Calculated properties

TlAlPAs (Pm), (010) surface, 18.7 Å film; PBE; nearest-neighbor distance averaged over all atoms 2.467 Å; film thickness t from the outermost nuclear positions 17.20 Å; minimum distance between any two atoms 2.337 Å
TiGeSi (C2/c), (001) surface, film thickness 10.9 Å; PBE; nearest-neighbor distance averaged over all atoms 2.573 Å; film thickness t from the outermost nuclear positions 9.159 Å; minimum distance between any two atoms 2.488 Å
NbWTe4 (Cm), sheet, 1 layer; PBE+D3(BJ); nearest-neighbor distance averaged over all atoms 2.738 Å; separation of the outermost nuclei along the surface normal 3.856 Å; unit cell dimension a 3.537 Å; b-axis length 6.132 Å
corundum-type Ga₂O₃, (101̄1) surface, film thickness 8.3 Å; PBEsol; nearest-neighbor distance averaged over all atoms 1.849 Å; film thickness t from the outermost nuclear positions 8.082 Å; minimum distance between any two atoms 1.790 Å
TaVO₅ (P2₁/m), (010) surface, film thickness 9.3 Å; r²SCAN; nearest-neighbor distance averaged over all atoms 1.787 Å; film thickness t from the outermost nuclear positions 8.532 Å; minimum distance between any two atoms 1.597 Å
InGa₂Sb₂As (P3m1), (112̄0) surface, film thickness 8.6 Å; PBEsol; nearest-neighbor distance averaged over all atoms 2.587 Å; film thickness t from the outermost nuclear positions 7.697 Å; minimum distance between any two atoms 2.453 Å
HfSi (P63/mmc), (11-20) surface, 13.1 Å film; PBE; nearest-neighbor distance averaged over all atoms 2.669 Å; film thickness t from the outermost nuclear positions 11.26 Å; minimum distance between any two atoms 2.614 Å
rock-salt PbSe, (001) surface, film thickness 9.3 Å; PBE; nearest-neighbor distance averaged over all atoms 3.007 Å; film thickness t from the outermost nuclear positions 6.086 Å; minimum distance between any two atoms 2.971 Å
FeB (Cmcm), (001) surface, film thickness 5.9 Å; PBEsol; nearest-neighbor distance averaged over all atoms 1.918 Å; film thickness t from the outermost nuclear positions 4.354 Å; minimum distance between any two atoms 1.774 Å
FeNi₂Zn (Pmmm), (110) surface, film thickness 4.1 Å; PBEsol; nearest-neighbor distance averaged over all atoms 2.357 Å; film thickness t from the outermost nuclear positions 2.679 Å; minimum distance between any two atoms 2.300 Å
orthorhombic Ni₂Si, (001) surface, film thickness 7.0 Å; PBEsol; nearest-neighbor distance averaged over all atoms 2.280 Å; film thickness t from the outermost nuclear positions 5.836 Å; minimum distance between any two atoms 2.187 Å
ZrNb (P2₁/m), (001) surface, film thickness 22.6 Å; PBEsol; nearest-neighbor distance averaged over all atoms 2.800 Å; film thickness t from the outermost nuclear positions 20.81 Å; minimum distance between any two atoms 2.733 Å
SiC (Cm), (010) surface, film thickness 4.2 Å; PBE; nearest-neighbor distance averaged over all atoms 1.683 Å; film thickness t from the outermost nuclear positions 2.986 Å; minimum distance between any two atoms 1.410 Å
CuSe2 (Pnnm), (010) surface, 12.2 Å film; PBEsol; nearest-neighbor distance averaged over all atoms 2.410 Å; film thickness t from the outermost nuclear positions 10.81 Å; minimum distance between any two atoms 2.371 Å
pyrite-type CoTe₂, (110) surface, film thickness 4.4 Å; PBE; nearest-neighbor distance averaged over all atoms 2.466 Å; film thickness t from the outermost nuclear positions 3.722 Å; minimum distance between any two atoms 2.445 Å
LaLuN2 (P4/mmm), (110) surface, 9.9 Å film; LDA; nearest-neighbor distance averaged over all atoms 2.309 Å; film thickness t from the outermost nuclear positions 7.763 Å; minimum distance between any two atoms 2.161 Å